Simulation summary

At the scalar-relativistic r²SCAN level, an isolated pair of neutral Cr and Sn atoms (lowest electronic state found, relative to the separate atoms) (remark: not checked against measurements) shows an interaction energy (0.3 Å apart) of 7751.3 eV, an interaction energy (0.35 Å apart) of 5222.5 eV, an interaction energy (0.4 Å apart) of 3653.3 eV, an interaction energy (0.45 Å apart) of 2644.0 eV, an interaction energy (0.5 Å apart) of 1954.2 eV and an interaction energy (0.6 Å apart) of 1059.7 eV.
At the scalar-relativistic LDA level, a neutral Ag atom interacting with a neutral Sb atom in vacuum (lowest-energy state found, with respect to the isolated atoms) (remark: not checked against measurements) shows an interaction energy (0.35 Å apart) of 9009.3 eV, an interaction energy (0.4 Å apart) of 6232.8 eV, an interaction energy (0.45 Å apart) of 4515.6 eV, an interaction energy (0.5 Å apart) of 3362.2 eV, an interaction energy (0.6 Å apart) of 1909.3 eV and an interaction energy (0.7 Å apart) of 1097.5 eV.
According to scalar-relativistic CCSD(T), a neutral Na atom interacting with a neutral Ru atom in vacuum (lowest-energy state found, with respect to the isolated atoms) (remark: not checked against measurements) has an interaction energy (1.2 Å apart) of 34.63 eV, an interaction energy (1.3 Å apart) of 22.04 eV, an interaction energy (1.4 Å apart) of 14.15 eV, an interaction energy (1.5 Å apart) of 9.282 eV, an interaction energy (1.6 Å apart) of 6.259 eV and an interaction energy (1.8 Å apart) of 2.349 eV.
At the scalar-relativistic LDA level, a neutral Cr atom interacting with a neutral Mo atom in vacuum (lowest-energy state found, with respect to the isolated atoms) (remark: not checked against measurements) shows an interaction energy (2 Å apart) of -3.728 eV.
At the scalar-relativistic CCSD(T) level, a neutral Ar atom interacting with a neutral W atom in vacuum (lowest-energy state found, with respect to the isolated atoms) (remark: not checked against measurements) shows an interaction energy (0.9 Å apart) of 222.5 eV.
At the scalar-relativistic CCSD(T) level, a neutral Mg atom interacting with a neutral Sb atom in vacuum (lowest-energy state found, with respect to the isolated atoms) (remark: not checked against measurements; less sure, as one determinant describes the pair poorly) shows an interaction energy (2.4 Å apart) of 0.196 eV.
According to scalar-relativistic LDA, a neutral H atom interacting with a neutral Mg atom in vacuum (lowest-energy state found, with respect to the isolated atoms) (remark: not checked against measurements) has an interaction energy (0.25 Å apart) of 199.6 eV, an interaction energy (0.3 Å apart) of 134.9 eV, an interaction energy (0.35 Å apart) of 95.80 eV, an interaction energy (0.4 Å apart) of 71.06 eV, an interaction energy (0.45 Å apart) of 54.67 eV and an interaction energy (0.5 Å apart) of 43.27 eV.
According to scalar-relativistic ωB97M-V, a neutral F atom interacting with a neutral Cs atom in vacuum (lowest-energy state found, with respect to the isolated atoms) (remark: not checked against measurements) has an interaction energy (0.5 Å apart) of 959.3 eV, an interaction energy (0.6 Å apart) of 553.3 eV, an interaction energy (0.7 Å apart) of 341.5 eV, an interaction energy (0.8 Å apart) of 212.7 eV, an interaction energy (0.9 Å apart) of 129.2 eV and an interaction energy (1 Å apart) of 77.33 eV.
According to scalar-relativistic ωB97M-V, an isolated pair of neutral O and Ca atoms (lowest electronic state found, relative to the separate atoms) (remark: not checked against measurements) has an interaction energy (1.4 Å apart) of -0.531 eV and an interaction energy (1.5 Å apart) of -2.405 eV.
According to scalar-relativistic LDA, an isolated pair of neutral Cs and Hg atoms (lowest electronic state found, relative to the separate atoms) (remark: not checked against measurements) has an interaction energy (1.5 Å apart) of 46.80 eV, an interaction energy (1.6 Å apart) of 32.31 eV, an interaction energy (1.8 Å apart) of 15.85 eV, an interaction energy (2 Å apart) of 8.069 eV, an interaction energy (2.2 Å apart) of 4.230 eV and an interaction energy (2.4 Å apart) of 2.264 eV.
According to scalar-relativistic r²SCAN, an isolated pair of neutral O and Zn atoms (lowest electronic state found, relative to the separate atoms) (remark: not checked against measurements) has an interaction energy (1.5 Å apart) of -0.990 eV and an interaction energy (1.6 Å apart) of -1.528 eV.
According to scalar-relativistic Hartree-Fock, a neutral Zn atom interacting with a neutral Br atom in vacuum (lowest-energy state found, with respect to the isolated atoms) (remark: not checked against measurements) has an interaction energy (0.25 Å apart) of 10660.7 eV, an interaction energy (0.3 Å apart) of 6993.9 eV, an interaction energy (0.35 Å apart) of 4620.1 eV, an interaction energy (0.4 Å apart) of 3194.8 eV, an interaction energy (0.45 Å apart) of 2302.6 eV and an interaction energy (0.5 Å apart) of 1678.3 eV.
According to scalar-relativistic CCSD(T), a neutral Mo atom interacting with a neutral Cd atom in vacuum (lowest-energy state found, with respect to the isolated atoms) (remark: not checked against measurements) has an interaction energy (1.5 Å apart) of 30.71 eV, an interaction energy (1.6 Å apart) of 21.20 eV, an interaction energy (1.8 Å apart) of 10.07 eV, an interaction energy (2 Å apart) of 4.500 eV, an interaction energy (2.2 Å apart) of 1.800 eV and an interaction energy (2.4 Å apart) of 0.528 eV.
At the scalar-relativistic Hartree-Fock level, an isolated pair of neutral Cu and Ru atoms (lowest electronic state found, relative to the separate atoms) (remark: not checked against measurements) shows an interaction energy (0.3 Å apart) of 8121.6 eV, an interaction energy (0.35 Å apart) of 5460.3 eV, an interaction energy (0.4 Å apart) of 3778.0 eV, an interaction energy (0.45 Å apart) of 2701.6 eV, an interaction energy (0.5 Å apart) of 1988.2 eV and an interaction energy (0.6 Å apart) of 1043.7 eV.
According to scalar-relativistic Hartree-Fock, a neutral V atom interacting with a neutral Xe atom in vacuum (lowest-energy state found, with respect to the isolated atoms) (remark: not checked against measurements) has an interaction energy (0.3 Å apart) of 7912.8 eV, an interaction energy (0.35 Å apart) of 5356.8 eV, an interaction energy (0.4 Å apart) of 3779.8 eV, an interaction energy (0.45 Å apart) of 2750.0 eV, an interaction energy (0.5 Å apart) of 2017.0 eV and an interaction energy (0.6 Å apart) of 1107.4 eV.
At the scalar-relativistic CCSD(T) level, a neutral O atom interacting with a neutral V atom in vacuum (lowest-energy state found, with respect to the isolated atoms) (remark: not checked against measurements) shows an interaction energy (0.9 Å apart) of 34.19 eV, an interaction energy (1 Å apart) of 17.49 eV, an interaction energy (1.1 Å apart) of 7.268 eV, an interaction energy (1.2 Å apart) of 0.838 eV, an interaction energy (1.3 Å apart) of -3.053 eV and an interaction energy (1.4 Å apart) of -5.175 eV.
At the scalar-relativistic Hartree-Fock level, an isolated pair of neutral La and Lu atoms (lowest electronic state found, relative to the separate atoms) (remark: not checked against measurements) shows an interaction energy (2.6 Å apart) of 0.078 eV.
At the scalar-relativistic Hartree-Fock level, a neutral N atom interacting with a neutral Mg atom in vacuum (lowest-energy state found, with respect to the isolated atoms) (remark: not checked against measurements) shows an interaction energy (0.07 Å apart) of 10911.7 eV, an interaction energy (0.1 Å apart) of 6483.3 eV, an interaction energy (0.125 Å apart) of 4551.2 eV, an interaction energy (0.15 Å apart) of 3358.2 eV, an interaction energy (0.2 Å apart) of 2037.8 eV and an interaction energy (0.25 Å apart) of 1345.4 eV.
According to scalar-relativistic CCSD(T), an isolated pair of neutral Al and Ta atoms (lowest electronic state found, relative to the separate atoms) (remark: not checked against measurements; lacks spin-orbit coupling, which matters here) has an interaction energy (1.5 Å apart) of 13.88 eV, an interaction energy (1.6 Å apart) of 8.937 eV, an interaction energy (1.8 Å apart) of 3.210 eV, an interaction energy (2.2 Å apart) of -0.928 eV and an interaction energy (2.4 Å apart) of -1.707 eV.
According to scalar-relativistic LDA, a neutral Be atom interacting with a neutral Zr atom in vacuum (lowest-energy state found, with respect to the isolated atoms) (remark: not checked against measurements) has an interaction energy (0.8 Å apart) of 84.19 eV, an interaction energy (0.9 Å apart) of 52.22 eV, an interaction energy (1 Å apart) of 31.96 eV, an interaction energy (1.1 Å apart) of 19.36 eV, an interaction energy (1.2 Å apart) of 11.70 eV and an interaction energy (1.3 Å apart) of 7.126 eV.
At the scalar-relativistic ωB97M-V level, a neutral Kr atom interacting with a neutral Pb atom in vacuum (lowest-energy state found, with respect to the isolated atoms) (remark: not checked against measurements) shows an interaction energy (0.35 Å apart) of 10077.8 eV, an interaction energy (0.4 Å apart) of 6967.0 eV, an interaction energy (0.45 Å apart) of 4908.7 eV, an interaction energy (0.5 Å apart) of 3501.6 eV, an interaction energy (0.6 Å apart) of 1906.7 eV and an interaction energy (0.7 Å apart) of 1121.9 eV.
At the scalar-relativistic Hartree-Fock level, a neutral K atom interacting with a neutral I atom in vacuum (lowest-energy state found, with respect to the isolated atoms) (remark: not checked against measurements) shows an interaction energy (0.6 Å apart) of 1036.4 eV, an interaction energy (0.7 Å apart) of 626.1 eV, an interaction energy (0.8 Å apart) of 404.1 eV, an interaction energy (0.9 Å apart) of 273.3 eV, an interaction energy (1 Å apart) of 190.6 eV and an interaction energy (1.1 Å apart) of 134.5 eV.
At the scalar-relativistic Hartree-Fock level, a neutral Tc atom interacting with a neutral Sn atom in vacuum (lowest-energy state found, with respect to the isolated atoms) (remark: not checked against measurements) shows an interaction energy (2.4 Å apart) of -0.293 eV.
According to scalar-relativistic LDA, a neutral Zn atom interacting with a neutral I atom in vacuum (lowest-energy state found, with respect to the isolated atoms) (remark: not checked against measurements) has an interaction energy (2.2 Å apart) of -1.417 eV and an interaction energy (2.4 Å apart) of -1.766 eV.
According to scalar-relativistic Hartree-Fock, a neutral Zn atom interacting with a neutral Sn atom in vacuum (lowest-energy state found, with respect to the isolated atoms) (remark: not checked against measurements) has an interaction energy (2.2 Å apart) of 0.906 eV and an interaction energy (2.4 Å apart) of 0.170 eV.
At the scalar-relativistic PBE0 level, a neutral Na atom interacting with a neutral Sr atom in vacuum (lowest-energy state found, with respect to the isolated atoms) (remark: not checked against measurements) shows an interaction energy (1.1 Å apart) of 58.90 eV, an interaction energy (1.2 Å apart) of 42.02 eV, an interaction energy (1.3 Å apart) of 30.08 eV, an interaction energy (1.4 Å apart) of 21.50 eV, an interaction energy (1.5 Å apart) of 15.49 eV and an interaction energy (1.6 Å apart) of 11.29 eV.
According to scalar-relativistic MP2, a neutral Cl atom interacting with a neutral Au atom in vacuum (lowest-energy state found, with respect to the isolated atoms) (remark: not checked against measurements) has an interaction energy (0.45 Å apart) of 2586.7 eV, an interaction energy (0.5 Å apart) of 1873.5 eV, an interaction energy (0.6 Å apart) of 1050.5 eV, an interaction energy (0.8 Å apart) of 373.2 eV, an interaction energy (0.9 Å apart) of 224.7 eV and an interaction energy (1 Å apart) of 137.7 eV.
At the scalar-relativistic Hartree-Fock level, a neutral Mg atom interacting with a neutral Cd atom in vacuum (lowest-energy state found, with respect to the isolated atoms) (remark: not checked against measurements) shows an interaction energy (3 Å apart) of 0.373 eV.
At the scalar-relativistic LDA level, a neutral B atom interacting with a neutral As atom in vacuum (lowest-energy state found, with respect to the isolated atoms) (remark: not checked against measurements) shows an interaction energy (0.35 Å apart) of 966.4 eV, an interaction energy (0.4 Å apart) of 694.1 eV, an interaction energy (0.45 Å apart) of 498.2 eV, an interaction energy (0.5 Å apart) of 361.0 eV, an interaction energy (0.6 Å apart) of 198.6 eV and an interaction energy (0.7 Å apart) of 116.4 eV.
At the scalar-relativistic r²SCAN level, a neutral W atom interacting with a neutral Au atom in vacuum (lowest-energy state found, with respect to the isolated atoms) (remark: not checked against measurements; lacks spin-orbit coupling, which matters here) shows an interaction energy (1.1 Å apart) of 192.5 eV, an interaction energy (1.2 Å apart) of 120.6 eV, an interaction energy (1.3 Å apart) of 76.18 eV, an interaction energy (1.4 Å apart) of 48.34 eV, an interaction energy (1.5 Å apart) of 30.45 eV and an interaction energy (1.6 Å apart) of 18.65 eV.
According to scalar-relativistic MP2, a neutral As atom interacting with a neutral Pb atom in vacuum (lowest-energy state found, with respect to the isolated atoms) (remark: not checked against measurements; lacks spin-orbit coupling, which matters here) has an interaction energy (1.1 Å apart) of 143.3 eV, an interaction energy (1.2 Å apart) of 90.99 eV, an interaction energy (1.3 Å apart) of 58.20 eV, an interaction energy (1.4 Å apart) of 37.17 eV, an interaction energy (1.5 Å apart) of 23.39 eV and an interaction energy (1.6 Å apart) of 14.26 eV.
According to scalar-relativistic PBE0, an isolated pair of neutral Na and Ag atoms (lowest electronic state found, relative to the separate atoms) (remark: not checked against measurements) has an interaction energy (0.5 Å apart) of 1010.1 eV, an interaction energy (0.6 Å apart) of 570.5 eV, an interaction energy (0.7 Å apart) of 341.3 eV, an interaction energy (0.8 Å apart) of 213.7 eV, an interaction energy (0.9 Å apart) of 137.9 eV and an interaction energy (1 Å apart) of 90.32 eV.